DFT results

| Formula | Space group | Method | Formation energy from the elements [eV atom⁻¹] |
|---|---|---|---|
| CuAcO2 | R-3m | r2SCAN+U | -2.53 |